Computed values

At the r²SCAN level, Cs2LiIrO6 (Fm-3m) (remark: doubtful) shows a hole mass (harmonic mean over directions) of 5.419 m_e.

According to r2SCAN+rVV10, C30H18 (P2_1/c, #14) has a hole mass (harmonic mean over directions) of 1.488 m_e.

At the MN15-L level, AlBNP (C2/m) (at 5 GPa) shows a hole mass (harmonic mean over directions) of 0.647 m_e.

At the LDA level, CSe2 (Pbcn) shows a hole mass (harmonic mean over directions) of 0.543 m_e.